Calculated properties

MnSi on Si (110), with segregated Al / r²SCAN / γ_int: 1.43 J/m²
NiGe on AlGaN2 (0001) / r²SCAN / γ_int: 1.59 J/m²
Tl on InAlAs2(001) / r²SCAN / γ_int: 0.67 J/m²
Rh on InGaAs2 (001) / r²SCAN / γ_int: 0.09 J/m²
TaN on Ge(111) / r²SCAN / γ_int: 0.84 J/m²
Mg5Ga2 on BeTe (110) / r²SCAN / γ_int: -0.11 J/m²
Hf5Si3 on InGaAs2 (001) / r²SCAN / γ_int: 0.27 J/m²
LuSi on O-terminated diamond (001) / r²SCAN / γ_int: -3.80 J/m²
ScGa2 on CdZnTe2 (001) / r²SCAN / γ_int: 0.11 J/m²
MoN on GaP(110) / r²SCAN / γ_int: 0.59 J/m²
Al on F-terminated diamond (001) / r²SCAN / γ_int: -3.22 J/m²
Yb on 4H-SiC (000-1) / r²SCAN / γ_int: 0.82 J/m²
HfSi2 on CdTe (001) / r²SCAN / γ_int: 0.45 J/m²
TiCo2 on BAs(110) / r²SCAN / γ_int: 0.71 J/m²
Co2Si on Si (001), with segregated Au / r²SCAN / γ_int: 0.52 J/m²
PtPb4 on InAlAs2 (001) / r²SCAN / γ_int: 0.84 J/m²
Pd2Si on InAlAs2 (001) / r²SCAN / γ_int: 1.00 J/m²
Er5Ga3 on α-Ga2O3 (0001) / r²SCAN / γ_int: -3.89 J/m²
V on Ga2AsSb (110) / r²SCAN / γ_int: 0.57 J/m²
TaN on Si (001) / r²SCAN / γ_int: 0.22 J/m²
Ti2Ga3 on InGaP2(110) / r²SCAN / γ_int: 0.62 J/m²
Yb3Si5 on SiGe(110) / r²SCAN / γ_int: 0.80 J/m²
Pt3Si on SiGe (110) / r²SCAN / γ_int: -0.31 J/m²
Lu5Si3 on AlGaN2 (000-1) / r²SCAN / γ_int: 0.18 J/m²